Calculated properties

## freestanding (110)-oriented ZrO2 thin film 8 cation layers thick, cut from the ferroelectric orthorhombic Pca2_1 phase, polar axis c, with 4 H2O taken up on each face per 37 Å² cell
r2SCAN+rVV10 results
remark: not checked against measurements; some molecules are loosely bound and turn easily; sensitive to the arrangement of H; the k-mesh can miss a band edge
E_ea relative to the bulk conduction-band edge (mean of both sides): 2.42 eV

## freestanding (001)-oriented antipolar Pbca HfO2 thin film with a thickness of 6 cation layers, indexed on a 10.0 × 5.2 × 5.0 Å cell, at +3% biaxial strain, bare
one-shot HSE06 on r2SCAN+rVV10 orbitals and geometries results
remark: not checked against measurements; the k-mesh can miss a band edge
E_ea relative to the bulk conduction-band edge (mean of both sides): 3.20 eV